At the HSE06+D3 level, KNdCdTe3 (space group Cmcm) shows a cell volume per atom of 32.9 Å3/atom. At the r2SCAN+rVV10 level, SrZnOTe (space group P6_3mc) shows a cell volume per atom of 23.1 Å3/atom.